Formula; Space group; System; Functional; Static dielectric constant κ; expt.
LiHfIrSi; F-43m; -; GGA-PBEsol; 26.5; -
monoclinic Ag2SiS3; P21/c; -; GGA-PBEsol; 10.9; -
LiSc2BiO6; R3; -; GGA-PBEsol; 17.3; -
tetragonal MgCdZn2S4; I-42m; ε_[110] = -0.75%, uniaxial; r2SCAN meta-GGA; 8.1; -
LiNbO3-type MgTiO3; -; +2% (10-10) biaxial strain; r2SCAN meta-GGA; 21.5; unstrained MgTiO3 (R-3): static permittivity = 17
rhombohedral RbGaC2O6; R-3; -; GGA-PBEsol; 7.3; -
TaSbO5; P4/n; -; r2SCAN+D3(BJ); 19.4; -
orthorhombic K4IBrCl2F4; Amm2; -3% (001) biaxial strain; r2SCAN meta-GGA; 6.4; -
triclinic Cs3KH4O4; P1; -; GGA-PBEsol; 12.3; -
trigonal Rb2SnCl6; P-3m1; -; GGA-PBEsol; 7.9; -
cubic NaRa2O6Cl; Fm-3m; -; r2SCAN meta-GGA; 12.7; -
orthorhombic RbNa2H3; Immm; in the CsNa2H3 lattice; r2SCAN meta-GGA; 11.2; -
monoclinic Zn3PCl2I; Pm; -; GGA-PBEsol; 8.8; -
orthorhombic ZnBe4S2Se3; Imm2; -; r2SCAN meta-GGA; 7.9; -
rhombohedral TlPF6; R-3m; -0.8% (0001) biaxial strain; GGA-PBEsol; 9.3; -
tetragonal Li4OI2; I4/mmm; in the Li4OBr2 lattice; r2SCAN+D3(BJ)-ATM; 8.6; -